Task: estimate the EV93 result for Te substituting for Cu (site 2 of 2) in BaCu3O4 in Cmmm (1 in 12).
Answer: total spin moment per cell 2.962 μ_B and largest on-site spin moment 0.473 μ_B

Task: estimate the GGA-PBEsol result for Bi_Si (site 4 of 6) in Si₈CGe₇ in Pmm2 (1 out of 16).
Answer: electronic density of states near the Fermi level (within about 0.4 eV) 0.117 states/eV per atom

Task: estimate the GGA-PBEsol result for TiMo₃ in Fm3̄m.
Answer: electronic density of states near the Fermi level (within about 0.2 eV) 0.778 states/eV per atom and mean carrier speed at the Fermi energy 5.731 10⁵ m/s

Task: estimate the r2SCAN+D3(BJ)-ATM+SOC result for Sr₄Mg₃(101) in I4/mmm (8.1-Å-thick slab).
Answer: electronic density of states near the Fermi level (within about 0.2 eV) 0.961 states/eV per atom

Q: What does TM give for Pt_Pd (next to 8 Zr) in HfZr₃Pd₂ in P4mm (1 out of 8) (remark: doubtful: it includes the strain energy of another functional's geometry)?
A: The energy of substitution is -0.72 eV.

Q: What does HSE06 hybrid DFT give for CdAl4As4S in R3m?
A: The theoretical largest energy gap near the Fermi level is 2.273 eV and the theoretical ε(lowest unoccupied) − ε(highest occupied) is 2.273 eV.

Task: estimate the vdW-DF3-opt1 result for VCoNi₂Si₅(100) in Imm2 (7.6-Å-thick slab).
Answer: electronic density of states near the Fermi level (within about 0.2 eV) 0.374 states/eV per atom

Task: estimate the GGA-PBEsol result for As substituting for Te (site 2 of 6) in Be3CdZn2Te6 in P3m1 (1 in 24).
Answer: energy of substitution 0.78 eV

Task: estimate the r2SCAN meta-GGA result for the (11-20) surface of Pt2PdGe4 in R-3m (9.9 Å film).
Answer: surface energy γ 0.99 J/m2

Q: What does rev-vdW-DF2 give for CsLiI₂ in P4/nmm?
A: The hole conductivity effective mass (directional harmonic mean) is 0.638 m0, the elastic constant C11 is 19.59 GPa, the elastic constant C12 is 19.72 GPa, the elastic constant C13 is 3.65 GPa and the elastic constant C33 is 28.34 GPa.

Q: What does HSE06 hybrid DFT give for the (110) surface of Mg4Pd5Au in P4/mmm (4.5 Å film) (remark: doubtful: it includes the strain energy of another functional's geometry)?
A: The surface energy γ is 1.06 J/m2.

Q: What does GGA-PBEsol give for MgGa2SnO6 in P-3m1?
A: The theoretical largest energy gap near the Fermi level is 0.549 eV and the theoretical ε(lowest unoccupied) − ε(highest occupied) is 0.549 eV.